DFT results

DFT (PBEsol) run on Fe3Co5Pt2 (P4/mmm) finished: density of states N(E) averaged over approximately E_F ± 0.4 eV = 0.901 states/eV per atom, spin polarization ratio near the Fermi energy = -55.71 %, largest atomic spin magnetic moment = 2.737 μB
PBE+D3(BJ) run on TiSn2Se6 (R-3, No. 148) finished: density of states N(E) averaged over approximately E_F ± 0.4 eV = 0.464 states/eV per atom
MS2 run on Si7Ge (R3, No. 146) finished: density of states N(E) averaged over approximately E_F ± 0.4 eV = 0.054 states/eV per atom
DFT (PBE) run on TaTiB4 (P6/mmm, No. 191), neutral titanium vacancy defect, simulation box of 24 atoms finished: density of states N(E) averaged over approximately E_F ± 0.4 eV = 0.158 states/eV per atom
DFT (r2SCAN) run on TaNb3V2N6 (P3m1, No. 156), tungsten-for-niobium substitution (site 2 of 3), 16.7% W-doped finished: density of states N(E) averaged over approximately E_F ± 0.4 eV = 0.185 states/eV per atom
DFT (PBEsol) run on HfTaTe4, scandium-for-hafnium substitution in a sheet, 25% Sc-doped finished: density of states N(E) averaged over approximately E_F ± 0.4 eV = 0.425 states/eV per atom
AM05 run on In (I4/mmm, No. 139), neutral interstitial nitrogen, simulation box of 27 atoms finished: density of states N(E) averaged over approximately E_F ± 0.4 eV = 0.449 states/eV per atom
rev-vdW-DF2 run on ZrTaC2 (P4/mmm, No. 123), neutral zirconium-on-tantalum antisite defect, simulation box of 32 atoms finished: density of states N(E) averaged over approximately E_F ± 0.4 eV = 0.256 states/eV per atom
RPBE run on VZn3 (Pm-3m, No. 221), titanium-for-vanadium substitution, 1 of 8 replaced finished: density of states N(E) averaged over approximately E_F ± 0.4 eV = 0.522 states/eV per atom
DFT (PBEsol) run on InTe (Fm-3m) finished: density of states N(E) averaged over approximately E_F ± 0.4 eV = 0.425 states/eV per atom
DFT-LDA run on Co2NiCu2Al5 (P4mm, No. 99) finished: density of states N(E) averaged over approximately E_F ± 0.4 eV = 0.388 states/eV per atom, spin polarization ratio near the Fermi energy = 2.28 %, largest atomic spin magnetic moment = 0.405 μB
DFT (PBEsol) run on MoSi2C3 (P3m1, No. 156), indium-for-silicon substitution (site 4 of 4), 6.25% In-doped finished: density of states N(E) averaged over approximately E_F ± 0.4 eV = 0.307 states/eV per atom
DFT (PBEsol) run on TiMoN2 (P-3m1, No. 164), oxygen-for-nitrogen substitution, 1 of 18 replaced finished: density of states N(E) averaged over approximately E_F ± 0.4 eV = 0.312 states/eV per atom
r2SCAN+rVV10 run on Li3TlTe3 (Pm-3m, No. 221) finished: density of states N(E) averaged over approximately E_F ± 0.4 eV = 0.345 states/eV per atom
r2SCAN+SOC run on NiAs-type TiS finished: density of states N(E) averaged over approximately E_F ± 0.4 eV = 0.611 states/eV per atom
DFT-LDA run on B2NAs (Pm, No. 6), neutral arsenic vacancy defect (site 1 of 3), simulation box of 24 atoms finished: density of states N(E) averaged over approximately E_F ± 0.4 eV = 0.209 states/eV per atom